First-principles data

| compound | symmetry | case | functional | result |
|---|---|---|---|---|
| Pt2InGaSi2 | P-4m2 | 1 + 1 superlattice | LDA+SOC | density of states within about 0.4 eV of the Fermi level 0.313 states/eV per atom |
| MoAu3 | I4/mmm | - | r²SCAN-L | density of states within about 0.4 eV of the Fermi level 0.745 states/eV per atom; spin polarisation near the Fermi level 22.45 %; largest spin moment on one atom 1.057 μB |